Simulation summary

Crystal  Symmetry  Theory  Remark  Result
LaY2In  Imm2, No. 44  DFT (r2SCAN)  -  La 5d electron count per atom (filled states) 2.4; centre of gravity of the occupied La 5d states with respect to the Fermi energy -1.17 eV; La 4f electron count per atom (filled states) 0.1; centre of gravity of the occupied La 4f states with respect to the Fermi energy -0.70 eV; Y 4d electron count per atom (filled states) 1.9; centre of gravity of the occupied Y 4d states with respect to the Fermi energy -1.14 eV
ScPdZn  Cmcm, No. 63  DFT (r2SCAN)  metallic, and in good metals electrons carry most of the heat  κel at 300 K from the Wiedemann–Franz relation 42 W/m·K; Pugh ratio (K/G) 2.47; longitudinal speed of sound 5.00 km s⁻¹; shear wave velocity 2.57 km s⁻¹; mean sound velocity vm 2.87 km s⁻¹; Debye temp. 332 K; minimum lattice contribution to the thermal conductivity 0.85 W/m·K
SrCu2Zn3  Cmcm, No. 63  DFT (r2SCAN)  -  average QTAIM charge of Sr 1.34 e; average QTAIM charge of Cu -0.37 e; average QTAIM charge of Zn -0.20 e
Ba2MnTe2F2  P-4m2  r²SCAN+rVV10  -  magnetization M 0.00 μ_B/atom
Fe2HfSn  Fm-3m, No. 225  r²SCAN + spin-orbit coupling  -  magnetocrystalline anisotropy energy per unit volume 3.65 MJ/m³; E_MAE 0.71 meV per magnetic atom
Pd13Si2  P-1, No. 2  DFT (r2SCAN)  -  cell volume per atom 14.7 Å³/atom
Rb3SrPu2O9  Cm  r²SCAN+U  -  average QTAIM charge of Rb 0.86 e; average QTAIM charge of Sr 1.64 e; average QTAIM charge of Pu 2.70 e; average QTAIM charge of O -1.07 e
CoIrGa2  Fm-3m, No. 225  DFT (r2SCAN)  -  shear modulus of elasticity 67.0 GPa; Young's modulus (Y) 181 GPa; Poisson's ratio (μ) 0.35; crystal density 12.4 g/cm^3; B 200 GPa; universal anisotropy index (5G_V/GR + KV/KR − 6) 0.77
FrLiMgS2  I-4m2, No. 119  r²SCAN+rVV10  -  average QTAIM charge of Fr 0.81 e; average QTAIM charge of Li 0.87 e; average QTAIM charge of Mg 1.66 e; average QTAIM charge of S -1.67 e
K2CuMnSe4  Fddd, No. 70  r²SCAN+rVV10  -  magnetization M 0.25 μ_B/atom
SrCa2CoF8  P2/m, No. 10  hybrid DFT (HSE06)  -  calculated Eg^dir 5.87 eV
Ba2LaWO6  P2_1/c, No. 14  r²SCAN+U  -  Ba 5p electron count per atom (filled states) 5.9; normalized first moment of the occupied Ba 5p projected density of states about the VBM -13.13 eV; La 5d electron count per atom (filled states) 1.3; normalized first moment of the occupied La 5d projected density of states about the VBM -4.42 eV; La 4f electron count per atom (filled states) 0.3; normalized first moment of the occupied La 4f projected density of states about the VBM -3.50 eV
BaNi2Sn2O7  I4/mmm, No. 139  r²SCAN+U  -  E_hull 49 meV/atom; crystal density 6.86 g/cm^3; formation energy with SOC -1.913 eV per atom
ordered IrGa0.5Al0.5  Fm-3m, No. 225  DFT (r2SCAN)  -  R(450 nm) 41 %; R(550 nm) 43 %; R(633 nm) 47 %; R(650 nm) 47 %
RbK2GeF8  P2/m, No. 10  hybrid DFT (HSE06)  -  calculated Eg 4.55 eV
Pt2TiIn  Pmmn, No. 59  DFT (r2SCAN)  -  zz component of the Ti electric-field-gradient tensor in its principal axis system -0.85 ×10²¹ V/m²; EFG asymmetry parameter η at the Ti site 0.26; magnitude of CQ(Ti) 5.06 MHz; max. NQR freq. (Ti) 1.08 MHz; zz component of the In electric-field-gradient tensor in its principal axis system -3.53 ×10²¹ V/m²; EFG asymmetry parameter η at the In site 0.37